compound & symmetry & system & functional & log₁₀ of the iodine self-diffusion coefficient (or its upper limit) from molecular dynamics with a DFT-corrected interatomic potential at 600 K with 2% of I sites vacant [cm²/s] & log₁₀ I-ion conductivity (or upper bound) at 600 K with 2% I vacancies from MD with a DFT-corrected potential [S/cm] & activation energy of iodine self-diffusion with 2% vacancies on the iodine sublattice from molecular dynamics with a DFT-corrected interatomic potential [eV] \\
\hline
InSrI$_3$ & Cmcm & element: I, temperature: 600, vacancies: 2 & PET-MAD corrected by r²SCAN+rVV10, by classical dynamics & -7.42 & -2.74 & 0.03 \\